We ran HSE06 on Y4GaAu3 [#8] (remark: doubtful: the cell and its end members may not have kept one structure) and found that its mixing energy relative to YGa and YAu in the Cmcm structure is 20.03 meV/atom.